Computed values

Q: What does r2SCAN+rVV10 give for an Al atom (in C2H6Al; bonded to 2 C, and to Cl of the surface) of reacted AlMe3 (split into C2H6AlCl (with Cl from the slab, with no bond to the surface) and CH3 (on Si)) on Si(111) surface with each outermost Si atom capped by one Cl atom (areal coverage of 0.87 per square nanometer) (remark: other products may be lower)?
A: The internuclear distance of the aluminum-carbon bond is 1.94 Å, the adsorbate–surface Al–Cl bond length is 2.12 Å and the height h above the top non-H atom of the adsorbate-free slab is 2.9 Å.

Q: What does r2SCAN+rVV10 give for an Al atom (bonded to 2 C and Cl, and to O of the surface) of intact adsorbed AlMe2Cl on O(2×1)/Mo(110) with threefold-hollow adsorption at θ_O = 0.5 (areal coverage of 0.89 per square nanometer) (remark: at best metastable, as a reacted form is lower)?
A: The internuclear distance of the aluminum-carbon bond is 1.94 Å, the internuclear distance of the aluminum-chlorine bond is 2.43 Å, the adsorbate–surface Al–O bond length is 1.83 Å and the height h above the top non-H atom of the adsorbate-free slab is 1.9 Å.

Task: estimate the r2SCAN+rVV10 result for an Al atom (in C2H5Al; bonded to C, and to 3 N of the surface) of the adsorbed product of the step N-H* + N-AlEt2* → (N)2AlEt* + C2H6 (earlier: AlEt3 monomer binds at N-H and loses Et as C2H6) on AlN(10-10), with one NH2 on each top Al and one H on each top N (coverage 1.08 per nm²) (remark: the product may have lower forms).
Answer: internuclear distance of the aluminum-carbon bond 1.97 Å, distance from Al to the nearest surface N atom 1.91 Å, maximum Al–N bond distance to the substrate 2.03 Å and height h above the top non-H atom of the adsorbate-free slab 0.0 Å

Q: What does r2SCAN+rVV10 give for an Al atom (in CH3Al; bonded to C, and to 2 O of the surface) of the adsorbed product of the step O-H* + O-AlMe2* → (O)2AlMe* + CH4 (earlier: AlMe3 monomer binds at O-H and loses Me as CH4) on a-SiO₂ (4.1 OH/nm²) (areal coverage of 0.69 per square nanometer) (remark: one small patch, and a learned potential made the glass; the surface is metastable, as it has a lower form; the product may have lower forms)?
A: The internuclear distance of the aluminum-carbon bond is 1.92 Å, the distance from Al to the nearest surface O atom is 1.69 Å, the maximum Al–O bond distance to the substrate is 1.70 Å and the height h above the top non-H atom of the adsorbate-free slab is 0.5 Å.